Simulation summary

When the (11-20) surface of Hf2Ta2CN3 (P-3m1) (4.6 Å film) is calculated with r2SCAN, the electronic DOS in a window of about ±0.2 eV centered on the Fermi energy is 0.648 states/eV per atom.

When Nb2Mo2Co3 (P3m1) is calculated with PET-OMat-S (machine-learned potential), the volume is 14.1 Å3/atom.

We ran LDA on phosphorus on the sulfur site (site 3 of 6) in monoclinic Sb₃AsS₆ (P2₁/m) (1 in every 24 substituted) and found that its calculated gap between the highest occupied and lowest unoccupied levels is 0.000 eV.

We ran r2SCAN+D3(BJ)-ATM on trigonal ordered HfS₀.₂Se₁.₈ (P3m1) and found that its calculated maximum gap around the Fermi energy is 0.804 eV and its calculated gap between the highest occupied and lowest unoccupied levels is 0.804 eV.

We ran HSE06 on the (110) surface of TaPd (P4/nmm) (11.6 Å film) and found that its WF is 4.55 eV.

When a (101̄0) slab of rhombohedral SnZnRh₄Sc₂ (R3̄m) (3.8 Å thick layer) is calculated with HSE06, the calculated band gap Eg is 0.00 eV.

When a neutral nitrogen vacancy in trigonal Zr₆CN (P3̄1c) (pure-element reservoirs, 32-atom supercell) is calculated with HSE06 (remark: doubtful: it includes the strain energy of another functional's geometry), the formation enthalpy is 4.07 eV.

When a neutral zirconium-on-vanadium antisite in tetragonal VZrF₆ (I4/mmm) (cell size N_atoms = 32) is calculated with PBEsol, the total magnetization of the cell is 1.001 μB and the maximum site-projected spin moment is 2.516 μB.

When B substituting for C in Y4CTe2 (P-1) (1 in 5) is calculated with r2SCAN+SOC, the electronic DOS in a window of about ±0.4 eV centered on the Fermi energy is 0.628 states/eV per atom.

When a neutral tungsten vacancy (next to 8 Ta) in tetragonal W₃Ta₄ (I4/mmm) (35-site supercell, μ_W at the W-rich limit) is calculated with PBEsol, the formation enthalpy is 3.04 eV.

When Ru3Pt2Ni (P3m1) is calculated with r2SCAN, the volume is 13.7 Å3/atom.

We ran vdW-DF3-opt2 on the (110) surface of Ba2V2O7 (C2/m) (18.5 Å film) and found that its ionization potential (IP) is 5.84 eV.

We ran r2SCAN+rVV10 on monoclinic Au₄Ca₂SO₇ (C2) (dopants on mutually distant sites) and found that its pair interaction energy (negative = attractive) is 0.090 eV.

When Pt substituting for Al in Mo3Al2C (P4132) (12.5% Pt) is calculated with r2SCAN+SOC (remark: doubtful: the cells may differ in a second way, such as a distortion that only some of them made, so their differences needn't come from the stated change), the electronic DOS in a window of about ±0.4 eV centered on the Fermi energy is 0.582 states/eV per atom.

When carbon on the tin site (site 1 of 2) in rhombohedral ordered Si₀.₅Ge₀.₂₅Sn₀.₂₅ (R3m) (1 in every 8 substituted) is calculated with PET-MAD-S 1.6 (machine-learned potential), the substitution energy is 1.60 eV.

When a neutral Ga vacancy (site 2 of 2) in NaAgGa2S4 (I-4) (32-atom cell) is calculated with HSE12, the calculated maximum gap around the Fermi energy is 2.346 eV, the calculated gap between the highest occupied and lowest unoccupied levels is 0.219 eV, the total magnetization of the cell is 3 μB and the maximum site-projected spin moment is 0.300 μB.